DFT results

Within HSE06 on r2SCAN geometries, a Ga atom (bonded to 5 O at 1.90 to 1.99 Å) in amorphous mixed oxide of indium, gallium and zinc in the atomic proportions 2:1:1 (defect-free quenched configuration #2) (remark: such values missed their lab check; a learned potential made the glass) is found to have a C_Q(⁷¹Ga) of 11.6 MHz.

the gas-phase reaction Ga(iBu)Cl2 → GaCl2 + iBu was studied in PBE0-D3(BJ), where its d_reactant(Ga-C), leaving ligand equals 1.948 Å, its total Wiberg-Mayer bond order to the dissociating ligand equals 0.88, its relaxed force constant of the bond that breaks equals 230 N/m, its QTAIM charge of the leaving ligand in the reactant equals -0.26 e and its electronic dissociation energy to unrelaxed fragments equals 338 kJ/mol.

Within r2SCAN ΔSCF, an amorphous mixed oxide of indium, gallium and zinc in the atomic proportions 2:2:1 (defect-free quenched configuration #1) (remark: such values missed their lab check; a learned potential made the glass) is found to have a shift of the mean ΔBE (O 1s − In 3d) from its value in crystalline In2O3 of 0.09 eV, a shift of the average ΔBE (O 1s − Ga 2p) from its value in crystalline β-Ga2O3 of -0.31 eV and a shift of the mean ΔBE (O 1s − Zn 2p) from its value in crystalline ZnO of -0.20 eV.

Within r2SCAN-D4/SMD//B3LYP-D4 with no outer waters, the aqueous conversion of [La(C4H4O6)(H2O)7]⁺ (capped square antiprismatic, singlet, ligand bound by 2 carboxyl O, protonated at alcohol O ×2) to [La(C4H4O6)(H2O)6]⁺ (dodecahedral, singlet, ligand bound by 2 carboxyl O, protonated at alcohol O ×2) (balanced by liquid water; ligand, in any protonation state: L-tartrate) (remark: not checked against measurements) is found to have a standard ΔG at 25 °C of -2.8 kJ/mol.

Within scalar-relativistic Hartree-Fock, an isolated pair of neutral F and Cl atoms (lowest electronic state found, head-on collision, by centre-of-mass energy) (remark: not checked against measurements) is found to have a classical turning point at 1 eV of 1.361 Å, a classical turning point at 3 eV of 1.270 Å, a classical turning point at 10 eV of 1.121 Å, a classical turning point at 30 eV of 0.952 Å, a classical turning point at 100 eV of 0.752 Å and a classical turning point at 300 eV of 0.565 Å.

the gas-phase dissociative electron attachment e⁻ + InH(NEtMe) → InH⁻ + NEtMe was studied in r2SCAN-D4//ωB97X-D3(BJ) (remark: not checked against measurements), where its minimum energy thermochemically required for the reaction at 0 K equals 0.65 eV.

The band of the C-H stretch of CH bonded to three Si (12 modes per cell) on 4H-SiC(000-1) with one C–H bond at every outermost C atom (lateral cell size 1.0 nm²) was studied in GGA-PBEsol (remark: not checked against measurements; rough, from few k-points), where its absolute IR intensity A per cell (E ∥ surface, both directions summed) equals 0.0 km/mol.

the gas-phase reaction HCHO → HCO + H was studied in rev-vdW-DF2//PBE0-D3(BJ) (remark: not checked against measurements), where its reaction enthalpy at 298 K equals 362.6 kJ/mol.